Simulation summary

vanadium disilicide (VSi₂) [P6₂22, #180], P interstitial defect (Pᵢ), most stable site, P next to 4 Si and 4 V | r2SCAN | P vibrational energy ħω (lowest of three modes, frozen host lattice): 50 meV | second-lowest of the three local vibrational mode energies of P (host atoms fixed): 54 meV | highest of the three localised-mode energies of phosphorus (frozen host): 56 meV